Simulation summary

## Li3Al2 (R-3m)
GGA-PBE results
G: 34 GPa
Young's modulus: 80 GPa

## OsTeSe (Pca21)
r²SCAN results
G: 104 GPa
Young's modulus: 254 GPa

## LiBO2 (P41212)
r²SCAN results
G: 115.5 GPa
Young's modulus: 281 GPa

## GdCoZnGa3 (Cmcm, No. 63)
r2SCAN+rVV10 results
G: 55 GPa
Young's modulus: 140 GPa

## Er2Co3Al9 (Cmcm, No. 63)
r²SCAN results
G: 85.9 GPa
Young's modulus: 209 GPa

## antifluorite Li2Te (Fm-3m)
r2SCAN+rVV10 results
G: 20 GPa
Young's modulus: 49 GPa

## Sc2Ni2Ge (Immm, No. 71)
r²SCAN results
G: 44 GPa
Young's modulus: 118 GPa

## Re5FeB2 (Amm2)
r²SCAN results
G: 156.2 GPa
Young's modulus: 407 GPa

## Cr3ReB2 (Fdd2, No. 43), ISPIN = 1
r²SCAN results
G: 204 GPa
Young's modulus: 509 GPa

## FeGaO(PO4) (C2/m, No. 12)
r²SCAN results
G: 43 GPa
Young's modulus: 110 GPa

## ZrTlGeTe (P4/nmm, No. 129)
r²SCAN results
G: 38 GPa
Young's modulus: 94 GPa

## W2Pt6In2P (P4/mmm, No. 123), ISPIN = 1
r²SCAN results
G: 59 GPa
Young's modulus: 162 GPa

## TiFeSi (P-62m, No. 189)
r²SCAN results
G: 100 GPa
Young's modulus: 248 GPa

## LuAgCd (P-62m, No. 189)
r²SCAN results
G: 24 GPa
Young's modulus: 66 GPa

## Be2GaPTe2 (P3m1, No. 156)
r²SCAN results
G: 47 GPa
Young's modulus: 113 GPa

## EuBeSi (I4_1md, No. 109)
r²SCAN results
G: 37 GPa
Young's modulus: 94 GPa

## Ti2SnSb3 (Cmcm, No. 63)
r²SCAN results
G: 48 GPa
Young's modulus: 123 GPa

## beta-MnO2 (P42/mnm)
r²SCAN results
G: 118.5 GPa
Young's modulus: 308 GPa

## CaAg2 (Imma, No. 74)
r²SCAN results
G: 17 GPa
Young's modulus: 46 GPa

## Cd2P3Cl (C2/c, No. 15)
r²SCAN results
G: 25 GPa
Young's modulus: 65 GPa

## Rb2NaIrBr6 (P-3m1, No. 164)
r²SCAN results
G: 5 GPa
Young's modulus: 13 GPa

## Re4P (P63/mmc)
GGA-PBE results
G: 151 GPa
Young's modulus: 393 GPa

## Ti2MoAl (I4/mmm, No. 139)
r²SCAN results
G: 67 GPa
Young's modulus: 175 GPa

## RbTlTe2 (I4/mcm, No. 140)
r2SCAN+rVV10 results
G: 12 GPa
Young's modulus: 30 GPa